formula  symmetry  case  functional  remark  result
Ta6Ru5Rh  -  (100) film, about 12 Å thick ({110} on the underlying tetragonal axes), with Mn for the outermost Ru  DFT-PBEsol  -  mean distance to the nearest neighbour 2.606 Å; height between the outermost atoms 10.45 Å; distance from a replaced site to the nearest atom of the rest of the film 2.565 Å
orthorhombic CaNbO3  -  (001) face, slab thickness = 8.2 Å  r²SCAN+D3(BJ)  -  work function 2.7 eV
tetragonal Rb2GeCl4Br2  I4/mmm, #139  neutral chlorine monovacancy (V_Cl), supercell of 36 atoms  BLYP+D3  doubtful: the moment doesn't fit the electron count, so bands are partly filled on this k-mesh  calculated widest gap near the Fermi level 2.049 eV; calculated gap between filled and empty levels 0.000 eV
triclinic Al2Ga4AsP5  P1, #1  -  B1WC  -  median energy of the optical transitions 5.376 eV
hexagonal Sc2PAs  P6_3/mmc, #194  (11-20) face, slab thickness = 3.8 Å  DFT-PBEsol  -  calculated band gap 0.9 eV
monoclinic CaYCuTe3  P2_1/m, #11  -  hybrid DFT (HSE06)  -  lattice constant a 8.599 Å; lattice constant b 4.248 Å; lattice constant c 9.950 Å; density 5.386 g/cm³; mean distance to the nearest neighbour 2.892 Å; β of the conventional cell 102.6 °
LiSn3BiTe5  R3m  (11-20) surface, 8.8 Å film  DFT (r2SCAN)  -  calculated band gap 0.8 eV
rhombohedral Zr2Ti2C3N  R-3m, #166  (11-20) face, slab thickness = 6.3 Å  DFT (LDA)  doubtful  work function 3.1 eV